DFT results

triclinic ordered Ag2GeSTe1.5Se0.5 [P1] | r2SCAN | lowest Γ-point phonon frequency excluding acoustic modes (imaginary reported as negative) 21.64 1/cm